Simulation summary

the H2O2-induced oxidation in water of the Ga–N linkage in a Ga(OH)2(H2O)–NH2 cluster representing GaN (reactants plus 3 explicit H2O, etchant conc. 1 M, multistep oxidative route) was studied in ωB97M-V/C-PCM//B3LYP-D4 (remark: this method missed its lab check; includes the metal's uptake of water; the metal may hold too few waters), where its first transition-state Gibbs energy referenced to infinitely separated reactants (gallium–oxygen bond formation and 2 hydrogen transfers, 25 °C) equals 48.4 kJ mol⁻¹.

Within LAK on r²SCAN geometries, a Zn atom (neighbours O at 1.92, 1.95 and 1.99 Å; H at 1.63 Å; nearest metal Zn at 2.80 Å; 1.63 Å from the defect) at an O vacancy holding one H (charge -1; as H on metal; the missing O was bonded to 4 Zn; nearest metals Zn at 1.8 Å, Zn at 1.8 Å, Zn at 2.0 Å, Zn at 2.1 Å and Zn at 2.9 Å) in amorphous indium zinc oxide with an atomic In:Zn ratio of 1:2 (remark: such values missed their lab check; a learned potential made the glass; it may ionize in a larger cell; metals trap two of the electrons, and in HSE06 such forms are almost never as stable as charge +1; the sign means little, as η is near 1) is found to have a C_Q(⁶⁷Zn) of -10.4 MHz and an electric field gradient asymmetry parameter of 0.97.

tetragonal (P42/nmc) ZrO2 with Ho on 18.8% of the cation sites and compensating vacancies on 4.69% of the O sites (stress-free, one quasi-random Zr26Ho6O61 cell) was studied in r²SCAN+rVV10 (remark: nearer to cubic than to tetragonal), where its ECN of Ho equals 7.8, its mean interatomic distance from Ho to its bonded neighbors equals 2.323 Å, its ECN of Zr equals 6.8, its mean interatomic distance from Zr to its bonded neighbors equals 2.157 Å, its ECN of O equals 3.6 and its mean interatomic distance from O to its bonded neighbors equals 2.181 Å.

Within DFT-r2SCAN, a hydrogen–vacancy defect pair (H_{i}–v_{As}) in zinc-blende aluminum arsenide (charge 0, C2v symmetry, local vibrational mode: the 2nd highest of 7, a bend or wag of H across its bonds to Al and Al) (remark: the cell may be too small; may depend on the cell's size and k-points) is found to have a H→D isotope shift of the defect's harmonic vibrational frequency of -201.7 cm-1 and a ν(H)/ν(D) (harmonic, H → D at the defect) of 1.398.

Within r²SCAN+rVV10, a (101) superlattice of rutile TiO2 and ZrO2 (3 and 1 cation planes in turn, stress-free, space group P21/c) (remark: not checked against measurements; the rutile cell can't hold a distortion that may lower it) is found to have a ⟨Ti–X⟩ bond length of 1.958 Å, a min. Ti bond length of 1.885 Å, an ECoN(Ti) of 5.9, a maximum Ti displacement from the ideal position of 0.13 Å, a ⟨Zr–X⟩ bond length of 2.082 Å and a min. Zr bond length of 2.058 Å.

Mo_Si in TiSi(210) (top surface layer, Si/Ti-terminated) (lattice parameters b < c < a) was studied in rev-vdW-DF2 (remark: this method missed its lab check on pure metals), where its substitution energy of Mo for Si relative to bulk Mo and bulk Si equals 2.78 eV and its segregation energy ΔE_seg referenced to a like site 5.0 Å beneath the surface (negative values favour this site) equals 0.00 eV.

Within DFT-r2SCAN, a Ga atom (bonded to 4 O; 3.60 Å from the defect) at an O vacancy holding two H (charge 0; as two H on metals; the missing O was bonded to 1 In, 1 Ga and 1 Zn; nearest metals Ga at 1.7 Å, Zn at 2.1 Å, In at 2.3 Å, Ga at 3.3 Å and Ga at 3.7 Å) in amorphous oxide with a metal composition of In:Ga:Zn = 1:4:1 (remark: such values missed their lab check; a learned potential made the glass) is found to have a NQCC C_Q for Ga-71 of -15.1 MHz and an electric field gradient asymmetry parameter of 0.59.

Within DFT-r2SCAN, an O atom (bonded to 1 Ga and 3 Zn; 2.73 Å from the defect) (the higher in shift of 2 such) at an O vacancy (charge +2; the missing O was bonded to 2 Ga and 2 Zn; nearest metals Ga at 1.8 Å, Ga at 2.0 Å, Zn at 2.1 Å, Zn at 2.6 Å and Zn at 3.4 Å) in amorphous gallium zinc oxide with an atomic Ga:Zn ratio of 1:1 (remark: not checked against measurements; a learned potential made the glass; without the cell's charged background, about 0.2 eV higher per unit of positive charge; with the core hole its sign may differ) is found to have an initial-state oxygen 1s core-electron binding energy minus its mean value in the film without defects of 0.59 eV and a ΔE_B(O 1s, initial state) with respect to the same site in the defect-free cell of 0.42 eV.